Simulation summary

Task: estimate the DFT-LDA result for Ga2Al2PAs3 in P-4m2 (-0.5% (001) biaxial strain).
Answer: effective mass of electrons 0.10 mₑ

Q: What does PBE+D3(BJ) give for ordered AlSb0.5As0.5 in Pmn2_1?
A: The effective mass of electrons is 0.35 mₑ.

Q: What does PBEsol+D3(BJ) give for ordered NaCl0.75Br0.25 in I4/mmm?
A: The effective mass of electrons is 0.38 mₑ.

Task: estimate the DFT (PBEsol) result for TlGaTeSe in P4/mbm.
Answer: effective mass of electrons 0.40 mₑ

Q: What does DFT (PBEsol) give for GeSi5 in Imm2 ([100], [001] shear strain component = +3.6%) (remark: doubtful: the gap is so narrow that the bands may be inverted)?
A: The effective mass of electrons is 0.28 mₑ.

Task: estimate the PBE+D3(BJ) result for ordered CaCl1.5Br0.5 in P3m1.
Answer: effective mass of electrons 1.01 mₑ

Task: estimate the rev-vdW-DF2 result for ordered W0.5Mo0.5Te2 in P-3m1 (+2% (0001) biaxial strain, out-of-plane dimension fixed).
Answer: effective mass of electrons 0.78 mₑ

Task: estimate the DFT (PBEsol) result for LaLuAl2O6 in P4/mmm (pressurized to 1.5 GPa).
Answer: effective mass of electrons 0.49 mₑ

Q: What does DFT (PBEsol) give for ordered ZnS0.5Se0.5 in P-4m2?
A: The effective mass of electrons is 0.13 mₑ.

Q: What does vdW-DF-cx give for ScAlN2 in R-3m (+2% biaxial strain in the (11-20) plane, other dimensions held) (remark: doubtful)?
A: The effective mass of electrons is 0.38 mₑ.

Task: estimate the DFT (PBE) result for Mg2CdHg2Te5 in I-4m2 (+3% biaxial strain in the (110) plane, other dimensions held).
Answer: effective mass of electrons 0.06 mₑ

Task: estimate the vdW-DF-cx result for In2Hf2O7 in C2/m.
Answer: effective mass of electrons 0.47 mₑ

Task: estimate the TPSS result for paraelectric hexagonal YGaO3.
Answer: effective mass of electrons 0.35 mₑ

Task: estimate the DFT (PBEsol) result for Zn2TiSnO6 in R3 (uniaxially strained by +0.5% along [0001]).
Answer: effective mass of electrons 1.29 mₑ

Task: estimate the DFT (PBE) result for Mg3ZnS2Se2 in I4/mmm (+1.5% uniaxial strain along [100]) (remark: doubtful: the gap is so narrow that the bands may be inverted).
Answer: effective mass of electrons 0.25 mₑ

Task: estimate the DFT-LDA result for Cu2InAlTe4 in I-4 (uniaxially strained by +2.4% along [110]).
Answer: effective mass of electrons 0.05 mₑ